Simulation summary

[r2SCAN] CdCuHf2 [P4/nmm]: density = 11.66 g/cm³, cohesive energy = 4.60 eV/atom, states at Fermi level = 0.433 per eV per atom
[r2SCAN+rVV10] adamite (Zn2AsO5H): density = 4.51 g/cm³, energy above competing phases = -14 meV/atom, cohesive energy = 4.08 eV/atom; vs expt.: density = 4.475 g/cm³ (single crystal, 288 K)
[r2SCAN] KBF4 [F-43m]: density = 2.26 g/cm³, energy above competing phases = 59 meV/atom, cohesive energy = 4.95 eV/atom; vs expt.: KBF4 (Pnma): density = 2.5 g/cm³ (printed as relative density)
[PBE] AuBa2Ge [Imma]: density = 6.66 g/cm³, energy above competing phases = 17 meV/atom, cohesive energy = 3.30 eV/atom, states at Fermi level = 0.60 per eV per atom
[r2SCAN] MnDySi [Pnma]: density = 7.17 g/cm³, states at Fermi level = 0.73 per eV per atom
[r2SCAN] Zn2SiO4-II: density = 4.67 g/cm³, energy above competing phases = 15 meV/atom, cohesive energy = 4.96 eV/atom; vs expt.: Zn2SiO4 (willemite, R-3): density = 3.9 g/cm³
[r2SCAN] CdGe2O5 [P-1]: density = 6.24 g/cm³, energy above competing phases = 7 meV/atom, cohesive energy = 4.58 eV/atom
[r2SCAN+rVV10] beta-BiCsS2: density = 5.07 g/cm³, energy above competing phases = 30 meV/atom, cohesive energy = 3.27 eV/atom